Computed values

wurtzite AlN (space group P63mc), Ge on Al's site next to interstitial H, charge +1, spin 1/2, about Cs symmetry, nucleus: N with 4 Al at 1.88 to 1.90 Å, 2.29 Å from the atom with the most spin, mean of 2 alike by r2SCAN on HSE06 geometries (remark: this charge is never the stable one) -> quadrupolar coupling constant CQ for nitrogen-14 0.10 MHz, N↑ − N↓ in the atom's Voronoi cell 0.066 electrons
TaCl₅ adsorbed on the clean m-HfO₂(001) surface, molecularly adsorbed at 0.95 per nm² by r2SCAN+rVV10 (remark: the surface is metastable, as it has a lower form; at best metastable, as a reacted form is lower in r2SCAN+rVV10) -> net QTAIM charge of the adsorbate -0.26 e, change in vacuum level on adsorption 0.21 eV
ZnO (zinc monoxide) (space group P6₃mc), hexagonal wurtzite, tensile loading parallel to [21̄1̄3], cell otherwise free to deform by r²SCAN -> effective elastic modulus of the slowest sound wave at tensile strain ε = 17.5% 13.4 GPa
V_O–F complex near the a-Al₂O₃/β-Ga₂O₃(2̄01) interface, at a depth of 5.0 Å in amorphous Al₂O₃ from interface 1 by r²SCAN (remark: one site in one model; a lower structure may be missing; not checked against measurements) -> passivation reaction energy (negative if exothermic) exchanging atoms with F2 molecules (Fermi level at mid-gap of β-Ga2O3) -3.88 eV, passivation reaction energy (negative if exothermic) from HF, releasing 1/2 H2 (Fermi level at mid-gap of β-Ga2O3) -1.06 eV
β-Si3N4(0001) with 6.0 NH2 and 6.0 NH per nm², reaction N-Zr(NMe2)3* + NH3 + NH3 → N-Zr(NH2)(NMe2)2* + HNMe2 + NH3 (co-reactant's ligand exchange; following N-H* + Zr(NMe2)4 → N-Zr(NMe2)3* + HNMe2; the grafted Zr is bonded to one NH and one NH2 of the surface), 1.50 nm² cell by r2SCAN+rVV10 -> lower bound on the imaginary frequency of the transition state 375 cm^-1
substitutional phosphorus on an niobium site in a-Ni₆₀Nb₄₀, site-averaged by PBEsol on r2SCAN geometries (remark: the same calculation in r2SCAN missed its lab check; a learned potential made the glass; some hops differ from the host atom's; only 1 site gave a value; sites were chosen for an easy hop of the host's atom) -> vacancy-hop activation energy relative to Nb self-diffusion (migration barrier difference minus binding energy) -0.60 eV
gaseous Ti(NCO)4, name: tetrakis(isocyanato)titanium by binary-encounter-Bethe (BEB) theory on G0W0 levels//ωB97X-D3(BJ) (remark: not checked against measurements) -> maximum of the total ionization cross section σ_ion(E) for electron collisions 21.3 Å², electron impact energy at maximum σ_ion 92 eV
Li atom dissolved interstitially in amorphous GeSe, defect charge +1, ensemble average over cells by PBEsol on r2SCAN geometries (remark: not checked against measurements; a learned potential made the glass) -> Em for migration 10 Å away from the lowest-energy site 0.61 eV
S diffusion along the Σ11 symmetric tilt grain boundary of fcc Ag with boundary plane (113) and tilt axis [11̄0] by GGA-PBEsol (remark: the same calculation in r2SCAN missed its lab check) -> solute segregation energy from the preferred site in bulk silver (negative for binding) -0.14 eV
bare Ge(100) in the p(2×2) buckled-dimer reconstruction, surface Ge atom (bonded to 3 Ge, and to N of the adsorbate; 0.5 Å below the adsorbate-free surface's top heavy atom) beside intact adsorbed trisilylamine, areal coverage of 0.78 per square nanometer by PBEsol ΔSCF on r2SCAN+rVV10 geometries (remark: its lab check passed, but had no case like this; a 3p hole stands in for the 3d one; at best metastable, as a reacted form is lower) -> Ge 3d5/2 BE (vs. E_vac of the adsorbate-free surface, one-point calibration to experiment) 34.22 eV, Ge 3d5/2 binding energy shift relative to the substrate peak 0.40 eV
Bi6 on S-deficient monolayer MoS₂ (freestanding, one S vacancy per 16 top S sites), minimum-energy configuration found, non-reacted with the surface by GGA-PBEsol (remark: the same calculation in r2SCAN+rVV10 missed its lab check) -> mean adsorption energy per atom relative to free atoms (positive = exothermic) 2.74 eV
one additional C atom incorporated in an amorphous Ir₄₅Ta₅₅ matrix, one cell, lowest-energy site, Ta neighbor distances 2.11, 2.14, 2.19, 2.22, 2.34, 2.42 Å by r²SCAN (remark: a learned potential made the glass) -> wavenumber of the lowest of three localised carbon modes in a rigid host 458 cm^-1, second-highest of the three vibrational frequencies of C in the frozen host 605 cm^-1, highest of the three local vibrational mode (LVM) frequencies of C in the frozen host 679 cm^-1